{"compound": "GB diffusion of In in the Σ5 (310)[001] symmetric tilt GB of fcc Rh", "method": "RPBE", "remark": "the same calculation in r2SCAN missed its lab check", "energy of the substitutional In above the most stable state of In there [eV]": 0.00, "energy of the pair of substitutional In and a vacancy on Rh sites above the most stable state of In there [eV]": 0.86, "energy of the In interstitial or interstitialcy above the most stable state of In there [eV]": 0.85}